Crystal & Symmetry & Method & Remark & Enthalpy of mixing ΔH_mix from the C2/m end members ZnN2F2 and CdN2F2 [meV/atom] \\
\hline
ordered Zn0.5Cd0.5N2F2 & No. 12 & PBE0 & doubtful: it includes the strain energy of another functional's geometry & 7.664 \\